Calculated properties

| Crystal | Case | Method | Remark | Result |
|---|---|---|---|---|
| polar o-phase (Pca21) HfO2 (001) film with 5 layers of metal ions and vacuum on both sides | polar axis: c, adsorbates: none, face labels: as-cut polarization | one-shot HSE06 on r2SCAN+rVV10 orbitals and geometries | not checked against measurements; the film left that phase as it relaxed, and what it became depends on the search | surface excess energy per unit area relative to the parent crystal, averaged over both sides 1.507 J/m2; excess energy over the monoclinic bulk crystal (space group P21/c) 564.6 meV per cation |
| free-standing (001) slab of tetragonal (P42/nmc) ZrO2 with 4 cation layers | indexing cell: 3.6 × 3.6 × 5.2 Å, surface substitution: O → 2 F, count on each face: 2 per 26 Å² cell | one-shot HSE06 on r2SCAN+rVV10 orbitals and geometries | not checked against measurements; the film left that phase as it relaxed, and what it became depends on the search | surface excess energy per unit area, averaged over the top and bottom surfaces and referenced to the crystal and free HF and H2O at 0 K -1.324 J/m2; ΔE vs. bulk m-phase (P21/c) and free HF and H2O at 0 K -437.2 meV per cation; formation energy of the F-substituted slab from the clean slab and HF with loss of H2O, per O replaced by 2 F (negative if favourable) -2.079 eV |
| free-standing (101) slab of tetragonal (P42/nmc) Hf0.5Zr0.5O2 with 2 cation layers | indices based on a 3.6 × 3.6 × 5.2 Å unit cell, alternating Hf/Zr layers, 4 substitution(s) of 2 F for one O per 45 Å² on each side | r2SCAN on r2SCAN+rVV10 geometries | not checked against measurements; the film left that phase as it relaxed, and what it became depends on the search; the phase may yet survive in DFT | surface excess energy per unit area, averaged over the top and bottom surfaces and referenced to the crystal and free HF and H2O at 0 K -1.370 J/m2; ΔE vs. bulk m-phase (P21/c) and free HF and H2O at 0 K -850.0 meV per cation; formation energy of the F-substituted slab from the clean slab and HF with loss of H2O, per O replaced by 2 F (negative if favourable) -1.818 eV; absolute electrostatic potential energy difference between the vacuum regions on either side of the slab 0.00 eV |